Calculated properties

optB88-vdW gives a Cd-on-Au substitution in ZrAu2Ga (#225) (1/16 substitution) (remark: doubtful: it includes the strain energy of another functional's geometry) a substitutional energy of 0.96 eV.

PBEsol predicts that Mg substituting for Pt in A15 Nb3Pt (Pm-3n) (1 in 8) has a substitutional energy of 2.41 eV.

r2SCAN gives a W-on-Zr substitution in ScZr3O (#166) (1/21 substitution) a substitutional energy of 2.11 eV.

MACE-MPA-0 (machine-learned potential) predicts that a Ge-on-Ga substitution (14-fold site) in Ru3PtGa4 (#166) (1/16 substitution) has a substitutional energy of 0.26 eV.

HSE06 predicts that an In-on-Si substitution in NiSi (#59) (1/16 substitution) (remark: doubtful: it includes the strain energy of another functional's geometry) has a substitutional energy of 1.55 eV.

LDA gives a Pb-on-Ga substitution (site 2 of 3) in In3Ga3SeTe5 (#8) (1/9 substitution) (remark: doubtful: it includes the strain energy of another functional's geometry) a substitutional energy of 1.02 eV.

PBEsol predicts that Sn substituting for Sb in Ga4GeSb2Se (I-42m) (1 in 10) (remark: doubtful) has a substitutional energy of 0.73 eV.

HSE06 predicts that an As-on-O substitution (site 2 of 3) in Y4S3O4 (#38) (1/12 substitution) (remark: doubtful: it includes the strain energy of another functional's geometry) has a substitutional energy of 8.42 eV.

r2SCAN predicts that a Sn-on-In substitution in WPt6In (#123) (1/4 substitution) has a substitutional energy of 0.73 eV.

PBEsol gives a Cd-on-Al substitution (8-fold site) in HfNi4Al3 (#166) (1/12 substitution) a substitutional energy of 1.39 eV.

r²SCAN+rVV10 gives a Se-on-S substitution (site 2 of 2) in ZrPt2S2Te4 (#156) (1/8 substitution) a substitutional energy of -0.16 eV.

r2SCAN gives a N-on-O substitution (2-fold site) in CaGa2As2O7 (#155) (1/21 substitution) a substitutional energy of 4.70 eV.

PBEsol predicts that a Na-on-In substitution in InNbO4 (#13) (1/4 substitution) has a substitutional energy of 4.02 eV.

PET-OMAD-S (machine-learned potential) predicts that Zn substituting for Hg in BaHg2 (Imma) (1 in 16) has a substitutional energy of 0.52 eV.

PET-OMat-S (machine-learned potential) predicts that Sn substituting for Ta in 1T-TaS2 (P-3m1) (1 in 18) (remark: doubtful: it includes the strain energy of another functional's geometry) has a substitutional energy of 2.66 eV.

r²SCAN+SOC predicts that Cd substituting for In in Hf6PdIn2 (P-62m) (1 in 6) (remark: doubtful: it includes the strain energy of another functional's geometry) has a substitutional energy of 0.87 eV.

PBEsol gives a Ga-on-Hg substitution (site 1 of 3) in Cd3Hg3S5Se (#1) (1/9 substitution) a substitutional energy of -0.72 eV.

rVV10 predicts that a vanadium-on-Nb substitution in 2H-NbS2 (1/8 substitution) has a substitutional energy of 0.64 eV.

HSE06 predicts that Mo substituting for Zr (8-fold site) in Zr5Si3N (P63/mcm) (1 in 20) has a substitutional energy of 0.21 eV.

r2SCAN predicts that Cu substituting for Ag in La3Ag2Al7 (R-3m) (1 in 8) has a substitutional energy of 0.00 eV.

r²SCAN+SOC predicts that Ag substituting for Cu (site 3 of 3) in NiCu2Zn3 (P-3m1) (1 in 12) has a substitutional energy of 0.46 eV.

PBEsol predicts that Pd substituting for Pt in MgScPtCu (F-43m) (1 in 8) has a substitutional energy of 0.63 eV.

HSE06 predicts that V substituting for Nb in Nb2In (I4/mmm) (1 in 18) has a substitutional energy of 0.26 eV.

r²SCAN+SOC gives a Si-on-As substitution in BaAg4As2 (#136) (1/8 substitution) (remark: doubtful: it includes the strain energy of another functional's geometry) a substitutional energy of 1.14 eV.

PBEsol gives a C-on-B substitution in SrRh2B2 (#70) (1/12 substitution) a substitutional energy of 1.35 eV.

MACE-MPA-0 (machine-learned potential) gives a Zn-on-Li substitution in Li2TlBiCl6 (#148) (1/6 substitution) a substitutional energy of 2.21 eV.

SevenNet-l3i5+D3(BJ) (machine-learned potential) predicts that a F-on-O substitution (site 4 of 4) in BaRuO4 (#14) (1/16 substitution) has a substitutional energy of -1.26 eV.

r²SCAN+D3(BJ)-ATM predicts that Bi substituting for Si in ZrSiO4 (I41/amd) (1 in 8) has a substitutional energy of 9.61 eV.

LDA predicts that a P-on-S substitution (site 5 of 10) in ordered W0.8Mo0.2S2 (#160) (1/30 substitution) (remark: doubtful: it includes the strain energy of another functional's geometry) has a substitutional energy of 1.93 eV.

r2SCAN gives Al substituting for B in CaB12Sn (Fm-3m) (1 in 48) a substitutional energy of 3.10 eV.

r²SCAN+SOC gives an As-on-Si substitution (next to 4 C) in Si2C (#119) (1/20 substitution) a substitutional energy of 3.03 eV.

r2SCAN predicts that a Te-on-S substitution (3-fold site) in Cs2PbZn2S4 (#12) (1/12 substitution) has a substitutional energy of 0.72 eV.